We ran PBEsol on V_S^{×} in Hf2N2S (No. 71) (calculated in a cell of 25 atoms) and found that its mean outward relaxation of the nearest neighbours around the defect is -0.001 Å and its maximum atomic displacement in the host lattice is 0.102 Å.